Calculated properties

Q: What does HSE06 give for Li4Ni3Mn5O16 (P2/m)?
A: The net magnetization is 0.54 μ_B/atom.

Task: estimate the AMSET, without screening, in r2SCAN+U with spin-orbit coupling result for Hg2WO4 (C2/c) (temperature: 900, carriers: holes, doping: 19).
Answer: μh (AMSET, 900 K) 2 cm²/(V s), AMSET thermopower at 900 K for 10¹⁹ cm⁻³ hole doping 486 μV/K and AMSET power factor S²σ at optimal hole doping at 900 K 3.1 μW/(cm K²)